DFT results

HSE06 on r²SCAN geometries run on amorphous InGaO_x (In/Ga = 1/1), O atom (bonded to 1 In and 2 Ga; 3.74 Å from the defect) at interstitial H (charge +1; as a hydroxyl; nearest metals Ga at 2.4 Å, Ga at 2.5 Å, In at 2.6 Å, In at 2.6 Å and In at 2.7 Å) (remark: such values missed their lab check; a learned potential made the glass) finished: quadrupole coupling C_Q of ¹⁷O = 5.73 MHz
HSE06 on r²SCAN geometries run on amorphous Ga-Zn oxide (Ga:Zn = 5:1), O atom (bonded to 3 Ga; to 4 Ga without the defect; 3.52 Å from the defect) at interstitial H (charge +1; as a hydroxyl; nearest metals Ga at 2.3 Å, Ga at 2.4 Å, Ga at 2.6 Å, Zn at 2.6 Å and Ga at 3.1 Å) (remark: such values missed their lab check; a learned potential made the glass; the sign means little, as η is near 1) finished: quadrupole coupling C_Q of ¹⁷O = 4.36 MHz
HSE06 on r²SCAN geometries run on amorphous In-Ga-Zn oxide (In:Ga:Zn = 1:2:1), O atom (bonded to 1 In and 2 Ga; 3.92 Å from the defect) at interstitial H (charge +1; as a hydroxyl; nearest metals Ga at 2.4 Å, Ga at 2.5 Å, In at 2.6 Å, Ga at 2.7 Å and In at 3.0 Å) (remark: such values missed their lab check; a learned potential made the glass) finished: quadrupole coupling C_Q of ¹⁷O = 6.34 MHz
r2SCAN run on amorphous GaZnO_x (Ga/Zn = 2/1), O atom (bonded to 2 Ga and 1 Zn; 3.62 Å from the defect) at interstitial H (charge +1; as a hydroxyl; nearest metals Ga at 2.4 Å, Zn at 2.5 Å, Ga at 2.6 Å, Ga at 3.0 Å and Ga at 3.1 Å) (remark: such values missed their lab check; a learned potential made the glass) finished: quadrupole coupling C_Q of ¹⁷O = 4.10 MHz, field-gradient asymmetry η = 0.16